Calculated properties

Within transition-state theory on HSE06-D3(BJ)//r2SCAN+rVV10, Hf(NO3)4 adsorbed on a full inhibitor layer of (dimethylamino)trimethylsilane (bound by SiMe3(NMe2) + H* → SiC3H9* + C2H7N; 2.8 per nm²) on amorphous SiO₂ with 4.1×10¹⁴ OH/cm² (1.45 nm² slab cell, gas phase at 10 Pa) (remark: not checked against measurements; one patch of a glass that a learned potential made; the slab has a lower form; with estimated vibrations) is found to have a log10 of the equilibrium fractional coverage by the intact molecule, ignoring reactions (250 °C) of -8.4.
Within transition-state theory on optB88-vdW//r2SCAN+rVV10, phenol adsorbed on bare ruthenium(0001) (1.01 nm² slab cell, gas phase at 10 Pa) (remark: not checked against measurements) is found to have a log10 of the equilibrium fractional coverage by the intact molecule, ignoring reactions (250 °C) of 0.0.